Calculated properties

- InAl3As4 [P-4m2]: DFT (LDA) computed widest gap near the Fermi level 0.855 eV, computed gap between filled and empty levels 0.855 eV
- ZrSn2S3Se3 [P3m1], arsenic on the sulfur site (As(S)) (site 3 of 3), 1 in 12: HSE06+D3(BJ) (remark: doubtful: the run may have ended in a false, metastable or unconverged electronic or spin state) computed widest gap near the Fermi level 0.745 eV, computed gap between filled and empty levels 0.000 eV
- TaIrSi [F-43m], Ru substituting for Ir, 1 in 16: DFT-HSE06 computed widest gap near the Fermi level 1.315 eV, computed gap between filled and empty levels 0.000 eV
- cinnabar-type HgSe [P3221], S substituting for Se, 1 in 12: r2SCAN+D3(BJ) computed widest gap near the Fermi level 1.113 eV, computed gap between filled and empty levels 1.113 eV [experiment: undoped HgSe (F-43m): band gap 0.0 eV (zero-gap material)]
- SrPbSe2 [R-3m]: AM05 computed widest gap near the Fermi level 1.502 eV, computed gap between filled and empty levels 1.502 eV
- germanium nitride (Ge3N4) [I41/amd], boron on the germanium site (B(Ge)) (4-fold site), 1 in 12: DFT-HSE06 computed widest gap near the Fermi level 3.135 eV, computed gap between filled and empty levels 0.000 eV
- Ga4Se3S [Pmc21], P substituting for Se (site 3 of 3), 1 in 12: HSE06+D3(BJ) computed widest gap near the Fermi level 1.489 eV, computed gap between filled and empty levels 0.000 eV
- Ca2HgBr6 [C2/m], neutral Ca vacancy, 27-atom cell: HSE06+D3(BJ) computed widest gap near the Fermi level 1.861 eV, computed gap between filled and empty levels 1.325 eV, net spin moment of the cell 2 μB, largest spin moment on one atom 0.423 μB